hexagonal GaN, complex of an interstitial H atom and a Fe atom occupying a Ga lattice site, charge 0, spin 2, about Cs symmetry, nucleus: Ga with 4 N at 1.93 to 1.95 Å, 3.24 Å from the atom with the most spin, mean of 2 alike by PBEsol on HSE06 geometries → ⁶⁹Ga quadrupolar coupling constant CQ -3.00 MHz, local spin population from Voronoi analysis 0.013 electrons